First-principles data

S replacing P in Pd6Y2P3 (space group P31m) (1 out of 9) was studied in GGA-PBEsol, where its density of states within about 0.4 eV of the Fermi energy equals 0.437 states/eV per atom. BiInAuNi3 (space group P3m1) was studied in DFT-LDA, where its density of states within about 0.2 eV of the Fermi energy equals 0.444 states/eV per atom. Ba2LiAgCu2As4 (space group P-4m2) was studied in r2SCAN+SOC, where its density of states within about 0.4 eV of the Fermi energy equals 0.366 states/eV per atom. Within r²SCAN, Zr replacing Ta in D022 Al3Ta (x_Zr = 11.1%) is found to have a lattice parameter a of 3.845 Å, a unit-cell edge length c of 8.558 Å, an average distance from the dopant site to its 12 nearest neighbors of 2.846 Å and a relative change in volume per atom of 1.146 %. Pb replacing Rh in Ni2FeRhO6 (space group R3) (1 out of 4) was studied in r2SCAN-L (remark: doubtful: the moment doesn't fit the electron count, so bands are partly filled on this k-mesh), where its net spin magnetisation per cell equals 16.56 Bohr magnetons and its maximum local spin moment equals 1.866 Bohr magnetons. A (1 0 0)-oriented surface of Ni3Fe2Mn (space group P4/nmm) (10.4-Å-thick slab) was studied in HSE, where its calculated band gap equals 0.00 eV. Within HISS, a (11-20)-oriented surface of Ti5Mg (space group P-6m2) (5.8-Å-thick slab) is found to have a WF of 3.46 eV. Within r²SCAN, a (1 0 0)-oriented surface of Rh2Mg2Sr (space group P4/mbm) (7.8-Å-thick slab) is found to have a WF of 3.79 eV. Sn2GaCr12 (space group I4/m) was studied in r²SCAN, where its D_calc equals 8.184 g/cm³, its average nearest-neighbor distance equals 2.457 Å, its lattice parameter a equals 6.535 Å, its unit-cell edge length c equals 8.847 Å, its mean separation ⟨d⟩ between tin and its 14 closest neighbors equals 2.750 Å and its mean separation ⟨d⟩ between gallium and its 14 closest neighbors equals 2.711 Å. A (1 1 0)-oriented surface of MgGeN2 (space group I-42d) (8.3-Å-thick slab) was studied in rMS-RPBEl, where its VBM depth below vacuum equals 5.16 eV. Within DFT-LDA, BaRh2Zn (space group R-3m) is found to have a density of states within about 0.2 eV of the Fermi energy of 0.739 states/eV per atom and a Fermi-surface average of v_F of 1.955 10⁵ m/s. Within r²SCAN, a (1 0 0)-oriented surface of Rb4CsBr5 (space group I4/mmm) (9.8-Å-thick slab) is found to have a surface energy per unit area of 0.21 J/m^2.